Calculated properties

Compound & Symmetry & Case & Functional & Result & observed \\
\hline
Ba$_5$In$_4$Te$_4$S$_7$ & #44 & - & r²SCAN & mass per unit volume 4.83 g/cc; energy relative to the most stable decomposition products -5 meV atom⁻¹; cohesion energy 4.04 eV per atom & - \\
FeF$_3$ & #63 & - & r2SCAN+U & mass per unit volume 3.45 g/cc; energy relative to the most stable decomposition products 93 meV atom⁻¹ & FeF3 (hexagonal): density = 3.52 g/cm³ \\
WCl$_5$ & #12 & - & r²SCAN & mass per unit volume 3.61 g/cc; energy relative to the most stable decomposition products 0 meV atom⁻¹; cohesion energy 3.46 eV per atom & - \\
Ni2TaTe2S & P21/m & - & r2SCAN+rVV10 & mass per unit volume 7.67 g/cc; energy relative to the most stable decomposition products 50 meV atom⁻¹; cohesion energy 4.88 eV per atom; density of states at the Fermi energy 0.51 per eV per atom & - \\
ZrVS$_2$ & #194 & - & r²SCAN & mass per unit volume 5.11 g/cc; cohesion energy 5.62 eV per atom; density of states at the Fermi energy 0.12 per eV per atom & - \\
Ni2CuGaGe & Pnma & no spin & r²SCAN & mass per unit volume 8.40 g/cc; cohesion energy 4.19 eV per atom; density of states at the Fermi energy 0.451 per eV per atom & - \\
Cs3NiO2(O2) & P-1 & - & r2SCAN+U & mass per unit volume 4.83 g/cc; energy relative to the most stable decomposition products 35 meV atom⁻¹; density of states at the Fermi energy 0.32 per eV per atom & - \\
Ag$_3$SeF & #146 & - & r²SCAN & mass per unit volume 6.92 g/cc; energy relative to the most stable decomposition products 26 meV atom⁻¹; cohesion energy 2.93 eV per atom & - \\
Lu$_2$Zr$_3$O$_9$ & #5 & - & r²SCAN & mass per unit volume 7.42 g/cc; energy relative to the most stable decomposition products 32 meV atom⁻¹; cohesion energy 7.43 eV per atom & - \\
NiCo$_2$O$_4$ & #11 & - & r2SCAN+U & mass per unit volume 5.55 g/cc; energy relative to the most stable decomposition products 105 meV atom⁻¹ & NiCo2O4 (spinel, Fd-3m): density = 6.015 g/cm³ (X-ray density) \\
Ni6Be3Si2 & R-3m & - & r²SCAN & mass per unit volume 6.81 g/cc; energy relative to the most stable decomposition products 28 meV atom⁻¹; cohesion energy 4.90 eV per atom; density of states at the Fermi energy 0.54 per eV per atom & - \\
CaLaAl$_2$ & #38 & - & r²SCAN & mass per unit volume 3.29 g/cc; energy relative to the most stable decomposition products 73 meV atom⁻¹; cohesion energy 3.63 eV per atom; density of states at the Fermi energy 0.85 per eV per atom & - \\